Simulation summary

formula	symmetry	method	atomic volume [Å3/atom]
AlPd8Si2	C2/m, No. 12	r2SCAN meta-GGA	14.5